## amorphous SiO$_2$ surface model (OH coverage = 4.1 nm⁻²), band of the Si-O stretch of O bonded to Hf and Si (mixed with the motion of the slab's own bonds; the lower in wavenumber of 2 such; one mode per cell) at the reacting site before the step O-H* + (O)2Hf(C5H5)(NMe2)* → (O)3Hf(C5H5)* + HNMe2 (earlier: HfCp(NMe2)3 binds at O-H and loses NMe2 as HNMe2, then the grafted group loses NMe2 as HNMe2 to another O-H), 1.5 nm² surface cell
rev-vdW-DF2 results
remark: one small patch, and a learned potential made the glass
mean bond length ⟨r⟩ of the stretching bonds: 1.625 Å